Compound; Case; Functional; Remark; Result
hydroxylated α-cristobalite SiO2(101) (single silanols, 4.9 OH/nm²); "band of the C-C stretch of CH bonded to two C and Hf (mixed with the bend of CH bonded to two C and Hf; 2 modes per cell) at the reacting site after the step O-H* + HfCp(NMe2)3 → O-Hf(C5H5)(NMe2)2* + HNMe2, 1.6 nm² cell"; r2SCAN+rVV10; the product may have lower forms; "bond length averaged over the stretching bonds 1.416 Å; Cartesian harmonic force constant k coupling the two atoms along their bond 29.0 eV/Å²"
hydroxylated m-HfO2(-111) (2.3 terminal OH and 2.3 μ-OH per nm²); "band of the Hf-O stretch of O bonded to Hf and Si (the higher in wavenumber of 2 such; one mode per cell) at the reacting site after the step O-H* + SiH3(NSi2H6) → O-SiH3* + disilazane, 1.3 nm² cell"; r2SCAN+rVV10; the product may have lower forms; "bond length averaged over the stretching bonds 2.029 Å; Cartesian harmonic force constant k coupling the two atoms along their bond 11.4 eV/Å²; proportion of the band due to the named motion 51 %"
amorphous InGaZnO4 with 6.9 OH/nm²; band of the antisymmetric C-H stretch of CH3 bonded to Ga (4 modes per cell) at the reacting site before the step O-GaMe2* + H2O → O-GaMe(OH)* + CH4 (earlier: GaMe3 binds at O-H and loses Me as CH4), 1.2 nm² cell; DFT-PBEsol; one small patch, and a learned potential made the glass; bond length averaged over the stretching bonds 1.103 Å
β-phase Si3N4 (0001) surface with areal densities of 6.0 NH2/nm² and 6.0 NH/nm²; "band of the Si-N stretch of NH2 bonded to Si (mixed with the motion of the slab's own bonds; 2 modes per cell) at the reacting site after the step N-H* + Ru(EtCp)(dmpd) → N-Ru(EtCp)* + Hdmpd (dmpd = 2,4-dimethylpentadienyl), 1.5 nm² cell"; DFT-PBEsol; the product may have lower forms; bond length averaged over the stretching bonds 1.718 Å
otherwise hydrogen-saturated 2×1 silicon (001) surface; "band of the Si-Cl stretch of Cl bonded to Si (mixed with the antisymmetric Si-C stretch of C bonded to four Si; 2 modes per cell) at the reacting site after the step SiH2Cl2(g) → SiH2Cl* + Cl* (at the two atoms of one dimer (bare Si and bare C)), 2.4 nm² cell"; r2SCAN+rVV10; the product may have lower forms; "bond length averaged over the stretching bonds 2.061 Å; Cartesian harmonic force constant k coupling the two atoms along their bond 14.2 eV/Å²"
α-Al2O3(0001) (hydroxylated, bridging OH: 15.3 nm⁻²); band of the symmetric Si-C stretch of CH3 bonded to Si (one mode per cell) at the reacting site after the step O-H* + SiMe3Cl → O-SiMe3* + HCl, 1.4 nm² cell; DFT-PBEsol; the product may have lower forms; bond length averaged over the stretching bonds 1.886 Å
clean Ru(0001); "band of the symmetric Ru-C stretch of CH2 bonded to C and three Ru (mixed with the skeletal bend at Ru bonded to C and 9 Ru; one mode per cell) at the reacting site before the step ZnEt* → Zn* + Et* (earlier: ZnEt2 dissociates at its bond to Et), 1.0 nm² cell"; DFT-PBEsol; -; bond length averaged over the stretching bonds 2.170 Å
clean Rh(111); "band of the antisymmetric Rh-C stretch of C bonded to O and three Rh (mixed with the skeletal bend at C bonded to O and three Rh; one mode per cell) at the reacting site after the step Ni(CO)4 → Ni(CO)3* + CO*, 1.0 nm² cell"; DFT-PBEsol; the product may have lower forms; bond length averaged over the stretching bonds 2.054 Å